Computed values

## KCuF5 (potassium copper fluoride) in Imma, orthorhombic
HSE06 results
calculated direct band gap: 2.37 eV

## Nb2RuPtSn2 intermetallic in I-42d, tetragonal
r²SCAN with spin–orbit coupling results
bandgap (r2SCAN, SOC included): 0.73 eV

## WGaAl4 intermetallic in P6322, hexagonal
r²SCAN results
λ_dip (reflectance): 430 nm
reflectance at the dip: 56 %

## Sc4AuGa3 in P4/mmm
r²SCAN results
avg. Bader vol. (Sc): 11.9 Å^3
avg. Bader vol. (Au): 28.0 Å^3
avg. Bader vol. (Ga): 25.2 Å^3

## Tm2Co12P7 in P-6
r²SCAN results
avg. Bader vol. (Tm): 12.9 Å^3
avg. Bader vol. (Co): 10.3 Å^3
avg. Bader vol. (P): 13.6 Å^3

## HfNI in R-3m
HSE06 results
calculated direct band gap: 2.99 eV
calculated E_gap with SO coupling: 1.32 eV
calculated smallest same-k valence-to-conduction gap with SOC: 2.54 eV

## Gd3InN (gadolinium indium nitride) in Pm-3m, cubic
r²SCAN results
imaginary dielectric function ε2 (interband only) at 0.5 eV: 4.8
imaginary dielectric function ε2 (interband only) at 0.75 eV: 8.4
imaginary dielectric function ε2 (interband only) at 1 eV: 12
imaginary dielectric function ε2 (interband only) at 1.25 eV: 16
imaginary dielectric function ε2 (interband only) at 1.5 eV: 16
imaginary dielectric function ε2 (interband only) at 2 eV: 22

## AgO13P4Ta in P212121, orthorhombic
r²SCAN results
shear modulus G: 28.1 GPa
E: 67.1 GPa
Poisson's ratio ν: 0.19
theoretical density: 4.01 g/cm3
K: 32.9 GPa
Ranganathan–Ostoja-Starzewski anisotropy index: 1.8